Simulation summary

Mn3Zn (Cmcm, #63); r²SCAN; volume per atom 14 Å³/atom